Crystal & Theory & Result \\
\hline
MgS1−xTex (x = 0.125)/ZnxCd1−xS (x = 0.0625) heterojunction, (001) orientation, at the in-plane lattice constant of GaAs & HSE06 + spin-orbit coupling & conduction band offset (Zn0.0625Cd0.9375S relative to MgS0.875Te0.125) -1.36 eV; valence band offset (MgS0.875Te0.125 relative to Zn0.0625Cd0.9375S) 0.0563 eV; calculated band gap of MgS0.875Te0.125 3.40 eV; calculated band gap of Zn0.0625Cd0.9375S 2.10 eV \\
Al0.375Ga0.625As0.6875P0.3125/In0.3125Al0.6875As0.875P0.125 heterojunction, (001) orientation, at the in-plane lattice constant of AlAs & HSE06 + spin-orbit coupling & conduction band offset (In0.3125Al0.6875As0.875P0.125 relative to Al0.375Ga0.625As0.6875P0.3125) -0.0631 eV; valence band offset (Al0.375Ga0.625As0.6875P0.3125 relative to In0.3125Al0.6875As0.875P0.125) 0.0469 eV; calculated band gap of Al0.375Ga0.625As0.6875P0.3125 1.85 eV; calculated band gap of In0.3125Al0.6875As0.875P0.125 1.83 eV \\